formula & symmetry & case & theory & remark & result \\
\hline
ScPd6Ga2 & C2/m & (010) surface, 6.7 Å film & HSE06 & - & work function 4.38 eV \\
hexagonal Nb$_5$Si$_3$ & - & manganese at the niobium position (MnNb) (8-fold site), 1 in 20 & r2SCAN+rVV10 & - & substitution energy 0.60 eV \\
orthorhombic GdSeO$_3$Cl & Pnma & nitrogen at the oxygen position (NO) (2-fold site), 1 in 12 & SevenNet-0 (machine-learned potential) & - & substitution energy 4.37 eV \\
AgHg2AlTe4 & I-42m & - & PBEsol & - & formation energy -0.22 eV/atom \\
hexagonal SrAs$_2$O$_6$ & P6$_3$/mcm & (10$\bar{1}$1) surface plane, 5.9 Å film & HSE03 & - & ionization energy 8.10 eV \\
tetragonal BaAuSn$_3$ & I4mm & (100) surface plane, 10.0 Å film & HSE12+SOC & doubtful: it includes the strain energy of another functional's geometry & surface energy 0.50 J/m2 \\
In4SbSe3 & I4/mmm & neutral Sb-on-Se antisite (site 2 of 2), 32-atom cell, from the pure elements & HSE06 & doubtful: it includes the strain energy of another functional's geometry & formation energy 0.84 eV \\
Ti2NbSb & P4/mmm & - & rev-vdW-DF2 & doubtful: it includes the strain energy of another functional's geometry & formation energy -0.36 eV/atom \\
MgCu2-type HfMo$_2$ & - & neutral interstitial hydrogen atom (H$_\text{i}$), 24-atom cell & PBEsol & - & density of states within about 0.4 eV of the Fermi level 0.550 states/eV per atom \\
hexagonal Mg$_4$Zn$_3$ & P6$_3$/m & (0001) surface plane, 9.2 Å film & PBEsol+D3(BJ) & doubtful: it includes the strain energy of another functional's geometry & surface energy 1.08 J/m2 \\
tetragonal Rh$_4$PdAl$_5$ & P4/mmm & neutral rhodium monovacancy (VRh) (site 1 of 2), 40-atom cell & r2SCAN+SOC & - & density of states within about 0.4 eV of the Fermi level 0.297 states/eV per atom \\
TaNbWSi6 & Fmm2 & (100) surface, 9.2 Å film & BEEF-vdW & - & work function 4.33 eV \\
monoclinic Pb$_6$Se$_5$Te & C2/m & (010) surface plane, 6.5 Å film & GAM & doubtful: it includes the strain energy of another functional's geometry & surface energy 0.42 J/m2 \\
CaMgNi2In4 & Amm2 & (010) surface, 6.3 Å film & PBEsol & - & surface energy 1.08 J/m2 \\
hexagonal TaWGe & P$\bar{6}$2m & - & r2SCAN+SOC & - & density of states within about 0.2 eV of the Fermi level 0.314 states/eV per atom \\
cubic Li$_2$CaGe & Fm$\bar{3}$m & neutral lithium self-interstitial (Li$_\text{i}$), 64-atom cell, from the pure elements & LAK & doubtful: it includes the strain energy of another functional's geometry & formation energy 2.80 eV \\
cubic Mn$_2$CoAl & F$\bar{4}$3m & zinc at the manganese position (ZnMn) (next to 4 Co and 4 Mn), 1 in 16 & r2SCAN+rVV10 & - & substitution energy 0.07 eV \\
trigonal SrAlSi$_2$ & P$\bar{3}$m1 & neutral interstitial hydrogen atom (H$_\text{i}$), 32-atom cell & r2SCAN+SOC & - & density of states within about 0.4 eV of the Fermi level 0.167 states/eV per atom \\
SbVO4 & Pbcn & - & MACE-MPA-0 (machine-learned potential) & - & volume 14.1 Å³/atom \\
CaRuBi2O8 & P2/m & neutral Ca-on-Bi antisite, 24-atom cell, from the pure elements & PBEsol & - & formation energy -2.95 eV \\
WAs2 & C2/m & (010) surface, 6.6 Å film & PBEsol & - & surface energy 1.58 J/m2 \\
tetragonal MgSc$_2$Co & P4/mmm & (110) surface plane, 8.8 Å film & HSE06 & - & calculated band gap 0.00 eV \\
cubic Pd$_{13}$Te$_3$ & Fd$\bar{3}$m & bromine at the tellurium position (BrTe) (site 2 of 2), 1 in 6 & r2SCAN & - & density of states within about 0.4 eV of the Fermi level 0.591 states/eV per atom \\
Lu3In5 & Cmmm & - & r2SCAN & - & density of states within about 0.4 eV of the Fermi level 0.465 states/eV per atom \\